First-principles data

Formula  Space group  Case  Functional  Remark  Result  experimental value
Hg$_{3}$MoN$_{4}$  Pmn2$_{1}$  -  r²SCAN+rVV10  -  conduction-band effective mass 1.18 m_e  -
NaCu$_{2}$PSeS$_{3}$  Cm  -  DFT-PBEsol  -  speed of sound (shear waves, polycrystal) 2.271 km/s; Debye temperature Θ$_{D}$ from the average sound velocity 284.0 K  -
Fr$_{2}$PdH$_{6}$  Fm-3m  at 2 GPa  DFT-PBEsol  -  V/N 18.2 Å³/atom  -
AgBC$_{4}$P$_{4}$  P-43m  -  DFT-PBEsol  -  G$_{Hill}$ 0.94 GPa; Hill Young's modulus E$_{H}$ 2.78 GPa; elastic constant C$_{11}$ 34.19 GPa; elastic constant C$_{12}$ 33.36 GPa; elastic constant C$_{44}$ 1.60 GPa; highest Γ-point phonon frequency of the simulation cell 1482 1/cm  -
Zr$_{2}$GeSnO$_{8}$  I-4  -  DFT (r2SCAN)  -  ρ 6.314 g/cm^3; mean distance to the closest neighbouring atom 1.922 Å; lattice parameter along the a axis 4.991 Å; cell parameter along the c axis 10.60 Å; average of the 4 shortest interatomic distances from the Sn site 1.979 Å  -
wurtzite MgTe  -  uniaxially strained by -2% along [11-20]  hybrid DFT (HSE06)  -  computed direct gap E$_{g}$,dir 3.257 eV; total energy per atom referenced to zero strain 1.619 meV/atom; uniaxial stress (tension positive) -0.769 GPa  unstrained MgTe (β, wurtzite, P63mc): band gap = 3.49 eV (direct)
LiMgAuSe$_{2}$  Pccm  -  DFT (r2SCAN)  without LO-TO splitting  highest-frequency Γ mode without LO–TO splitting 359 1/cm  -
CaMgO2  P3121  -  r²SCAN+D3(BJ)-ATM  -  V/N 13.7 Å³/atom  -